Calculated properties

compound	space group	case	method	remark	result
rutile (O₂Ti)	-	point defect Ag_Ti, net spin 0 μB at charge +1 and 1 μB at charge 0	HISS	the same atoms are lower as another defect; depends on the cell's size	generalised configuration coordinate offset ΔQ between the +1 and 0 charge states 1.36 amu^½ Å; peak atomic displacement for the +1/0 charge-state pair 0.13 Å
elementary step CH₃NCH₂* + * → CH₃NCH* + H* on Al₃Ta(110) with Al termination	-	-	harmonic transition-state theory on r2SCAN+rVV10//rev-vdW-DF2	the same calculation in rev-vdW-DF2 missed its lab check on barriers	log₁₀ of the forward rate constant kf (s⁻¹) at 200 °C 3.1; log₁₀ of the forward rate constant kf (s⁻¹) at 300 °C 4.9; log₁₀ of the forward rate constant kf (s⁻¹) at 400 °C 6.2; reactive sticking coefficient at 300 °C (log10) 0.0
gas-phase reaction Ir(EtCp)(C2H4)2 → Ir(EtCp)(C2H4) + C2H4	-	-	PBE0-D3(BJ)	-	r_min(Ir–C), leaving ligand, reactant 2.101 Å; longest Ir-C contact to the leaving ligand before dissociation, in the reactant 2.104 Å; Σ(Wiberg-Mayer bond orders) to the leaving ligand 1.17; atoms-in-molecules (AIM) charge on the leaving ligand in the reactant -0.21 e; bond snapping energy (electronic, unrelaxed fragments) 349 kJ/mol
reaction Ti(CH3)Cl3* + Si* → Ti(CH3)Cl2* + SiCl* on Si-terminated C54-TiSi2(111)	-	-	optB88-vdW//rev-vdW-DF2	the same calculation in rev-vdW-DF2 missed its lab check; the surface itself rearranges; the barrier may be too low, as DFT didn't follow the whole path	activation barrier with respect to the separately adsorbed reactants 0.58 eV
splitting of the Si-H bond of the SiGe model compound SiH(GeH₃)₂-H by the F⁻ anion in water	-	3 further explicit waters, etchant at 1 mol/L, associative path	ωB97M-V/SMD//B3LYP-D4	this method missed its lab check	Gibbs free energy of activation ΔG‡ at 25 °C for the greatest climb from the reactants or any previously reached minimum 122.3 kJ/mol; log10 of the per-bond transition state theory rate in s⁻¹ at 25 °C in 1 M etchant -8.6; per-bond log_10(k_TST/L mol⁻¹ s⁻¹) at 25 °C in the dilute limit -8.6
gaseous Pd(triaz)2	-	triaz: 1,3-diisopropyltriazenido	PBE0-D3(BJ)	-	shortest centre–ligand Pd–N bond length 2.012 Å; maximum Pd-N distance between the central atom and its ligands 2.042 Å; IAO partial charge of the central Pd atom 0.61 e; Q_Bader of the central Pd 0.76 e
gas-phase reaction Co(dmp)2 → Co(dmp) + dmp	-	dmp: 3-dimethylaminopropyl	r2SCAN-D4//PBE0-D3(BJ)	not checked against measurements; a ground state's spin is unsure	bond dissociation energy at 298 K (as an enthalpy) 305.0 kJ/mol
isolated neutral Be–Pb atom pair	-	lowest electronic state found, classical scattering by the repulsive part of the potential, Be striking Pb at rest, by laboratory energy	scalar-relativistic r2SCAN	not checked against measurements	nuclear stopping cross section per target atom at a projectile energy of 104 eV 22.9 eV Å²; nuclear stopping cross section per target atom at a projectile energy of 313 eV 38.3 eV Å²; nuclear stopping cross section per target atom at a projectile energy of 1043 eV 58.2 eV Å²; nuclear stopping cross section per target atom at a projectile energy of 3130 eV 76.0 eV Å²
amorphous Ta2O5 with 4.7 OH per nm²	-	reaction Hacac → acac* + H* (by O-H scission; Hacac = acetylacetone (enol)), 1.27 nm² cell	r2SCAN+rVV10	one patch of a glass that a learned potential made; the slab has a lower form	H–O separation at the saddle point for the bond that forms 1.20 Å; O–Ta separation at the saddle point for the bond that forms 2.02 Å; dTS(O–H) of the bond cleaved in the reaction 1.21 Å; lower bound on the magnitude of the imaginary vibrational frequency at the transition state 391 cm^-1
aqueous cleavage of the Si-O bond of Si(OH)-O at a corner of the cube Si8O12, whose other corners bear H (a cluster model of SiO2) by HF2⁻	-	3 further explicit waters, etchant at 1 mol/L, associative path	B3LYP-D4/C-PCM	this method missed its lab check	Gibbs free energy increase at 25 °C between the two points that define the ωB97M-V barrier 62.7 kJ/mol
the aqueous half-reaction [WO(OH)2(H2O)3]⁺ + e⁻ ⇌ [W(OH)4(H2O)2]	-	-	PBE0-D3(BJ)/SMD//B3LYP-D4 with 12 explicit outer waters	the method's mean absolute error on like measurements is 0.19 V	standard electrode potential relative to the standard hydrogen electrode (SHE) -0.96 V
the aqueous cleavage of the In-N bond of In(OH)2(H2O)-NH2 (a cluster model of InN) by HCl	-	3 further explicit waters, etchant at 1 mol/L, its parts already together, a path on which the metal first binds the new group	ωB97M-V/SMD//B3LYP-D4	this method missed its lab check; includes the metal's uptake of water; the metal may hold too few waters	ΔGRC relative to isolated reactants (T = 25 °C) -51.3 kJ/mol; relative Gibbs energy of TS1 (In-Cl formation, 25 °C, separated reactants taken as zero) -42.4 kJ/mol; ΔG of the intermediate vs. separated reactants (bond intact, new ligand other than H2O on the metal, 25 °C) -73.4 kJ/mol; ΔG‡(TS2) with respect to the separated reactants for In–N bond scission at 25 °C -25.6 kJ/mol; Gibbs free energy of the product complex relative to the separated reactants at 25 °C -53.1 kJ/mol
amorphous InGaZnO_x (In/Ga/Zn molar ratio 3/1/2)	-	O atom (bonded to 2 In and 2 Zn; 3.85 Å from the defect) at interstitial H (charge -1; as H on metal; nearest metals In at 1.8 Å, In at 2.0 Å, In at 2.8 Å, In at 3.0 Å and In at 3.4 Å)	LAK on r2SCAN geometries	such values missed their lab check; a learned potential made the glass; usually not the lowest form at this charge; includes a lasting rearrangement of the glass	¹⁷O NMR quadrupolar coupling parameter C_Q -2.05 MHz
AlN(0001) with every outermost Al atom capped, 75% by NH₂ and 25% by NH₃	-	reaction N-H* + HfCpCl3 → N-HfCl3* + CpH (HfCpCl3 = trichloro(cyclopentadienyl)hafnium), 1.00 nm² cell	HSE06-D3(BJ)//r2SCAN+rVV10	not checked against measurements; the polar slab has an unscreened field	reaction energy from the separated reactants to the adsorbed products -1.31 eV; ΔEr for non-interacting reactants going to non-interacting products -0.94 eV; energy of desorption of the volatile product 0.37 eV
CaMgSi₂O₆ with an amorphous structure	-	reaction Mg-O + H2O → Mg-OH + H-O of one molecule with one Mg-O bond, at one 2.02 Å bond picked for a low transition state and for a low product, with the attacked Mg bonded to 5 O, and the leaving O to 1 Si, 1 Mg and 1 Ca at angles of 88° and 118° to the bond	r2SCAN+rVV10	this method missed its lab check on reaction energies; a learned potential made the glass; other bonds change too; the search is unsure in glasses with a metal; the attacked bond doesn't fully break; includes a lasting rearrangement of the glass	ΔG of reaction at 25 °C, 1 bar per gas -0.66 eV; ΔG of reaction at 400 °C, 1 bar per gas -0.02 eV; ΔG of reaction at 900 °C, 1 bar per gas 0.80 eV
dissociation of SiCl₂(NH₂) into SiCl(NH₂) and Cl in the gas phase	-	-	ωB97M-V//ωB97X-D3(BJ)	not checked against measurements	bond strength (BDE, 0 K) 2.58 eV
diamond cubic Si	Fd-3m	Ni on Si's site, charge -1, spin 1/2, about Cs symmetry, nucleus: Si with 4 Si at 2.36 to 2.39 Å, 3.86 Å from the atom with the most spin, mean of 2 alike	DD-PBE0 on HSE06 geometries	not the lowest state that a search found; the ground state is unsure; the isotropic part lacks core polarization	²⁹Si a_iso 3.94 MHz; ²⁹Si dipolar hyperfine coupling T (A∥ = a_iso + 2T) 0.45 MHz
film of SiO₂ on (001) Si₀.₅Ge₀.₅ fully strained to Si	-	interstitial H (charge -1; 4.5 Å into the amorphous SiO2 from the interface; nearest its centre are H at 0.0 Å, Si at 1.5 Å and O at 2.3 Å) in a stack	PBEsol on HSE06 geometries	atoms' shifts narrowly missed their lab check; one small model of the interface; the alloy is an ordered stand-in	defect-induced Si 2p core-level binding-energy shift without final-state effects, for an individual atom 1.5 Å from the defect centre -1.76 eV; defect-induced O 1s core-level binding energy shift (initial-state approximation, mean of 2 atoms at 2.3 Å from the defect centre) -2.21 eV; defect-induced O 1s core-level binding energy shift (initial-state approximation, single atom at 2.8 Å from the defect centre, lower-valued of 2 groups there) -1.55 eV; defect-induced O 1s XPS binding energy shift in the initial-state approximation for the one atom of the higher-valued of 2 types located 2.8 Å from the center of the defect -1.37 eV; defect-induced Si 2p core-level binding-energy shift without final-state effects, for an individual atom 2.9 Å from the defect centre -1.22 eV; defect-induced O 1s core-level binding-energy shift without final-state effects, for an individual atom 3.0 Å from the defect centre -0.71 eV
a 4-atom Rh cluster on monolayer 1T-PtSe2	-	lowest form found, unreacted with the surface	HSE06+D3(BJ)//r2SCAN+rVV10	the same calculation in r2SCAN+rVV10 missed its lab check; rests on an intact structure that is metastable against reacting with the surface	average adatom–adatom binding energy per atom of the cluster, isolated-adatom reference (positive = attractive) 0.61 eV; mean adsorption energy per atom relative to free atoms (positive = exothermic) 3.15 eV; fragmentation energy, N → 2 + 2 atoms, both fragments adsorbed 1.47 eV
H-precovered Si₀.₇₅Ge₀.₂₅(001)-(2×1), reaction site excepted, under −1.0% epitaxial strain to match Si	-	reaction SiH2Cl2(g) → SiH2Cl* + Cl* (dissociative adsorption) at the two atoms of one dimer (bare Si and bare Si), 2.36 nm² cell	transition-state theory on HSE06-D3(BJ)//r2SCAN+rVV10	r2SCAN+rVV10 missed its lab check on barriers; one random arrangement of the alloy	base-10 logarithm of the per-site rate (s⁻¹, per free site) of barrier crossing from the gas at 1 Torr and 400 °C 4.3; base-10 logarithm of the per-site rate (s⁻¹, per free site) of barrier crossing from the gas at 1 Torr and 600 °C 3.7; base-10 logarithm of the per-site rate (s⁻¹, per free site) of barrier crossing from the gas at 1 Torr and 800 °C 3.3; base-10 logarithm of the per-site rate (s⁻¹, per free site) of barrier crossing from the gas at 1 Torr and 1000 °C 3.1
isolated neutral Nb–Lu atom pair	-	lowest electronic state found, spin-unrestricted	scalar-relativistic r2SCAN	-	net number of unpaired spins at a separation of 0.35 Å 4; net number of unpaired spins at a separation of 0.4 Å 0.00; net number of unpaired spins at a separation of 0.45 Å 0.00; net number of unpaired spins at a separation of 0.5 Å 0.00; net number of unpaired spins at a separation of 0.6 Å 0.00; net number of unpaired spins at a separation of 0.7 Å 0.00
monoclinic HfO₂	P2₁/c, monoclinic	point defect Li_Hf, net spin 1 μB at charge -2 and 0 μB at charge -3	HISS + one-dimensional multiphonon theory with HSE06 coupling	one charge is never the lowest (negative U); the host also self-traps holes; from an extrapolated curve; near or past the s-wave limit, so it only shows fast capture; such values missed their lab check badly, and real capture can be far faster	direct multiphonon hole capture cross-section at room temperature, charge state -3 1.2e-12 cm²
cyclo-C(CH₂CH₃)CH₂CH₂CHCH adsorbed on Rh(111)	-	-	r2SCAN+rVV10//rev-vdW-DF2	the same calculation in rev-vdW-DF2 missed its lab check; the slab's lower magnetic state isn't used	formation energy relative to CH₄(g) and H₂(g) 4.99 eV
supported Rh_3 cluster on a single layer of MoS₂	-	unreacted with the surface	r2SCAN+rVV10	this method missed its lab check; rests on an intact structure that is metastable against reacting with the surface	energy of the heaped or upright form less the flat-lying form 0.74 eV